Simulation summary

- MnW3Co8 (P-4m2, #115): SevenNet-l3i5 (machine-learned potential) heat of formation -0.07 eV atom⁻¹
- PbOsF6 (R-3): GGA-PBEsol magnetization M 0.25 μB/atom
- scheelite-type barium tungsten oxide (I4_1/a, #88), -2% biaxial strain in the (100) plane: r²SCAN cell volume per atom 16.6 Å^3/atom
- Ga4SeS3 (C2/m, #12), C2/m order with 50% unlike pairs: evGW0@r2SCAN computed bandgap energy 2.66 eV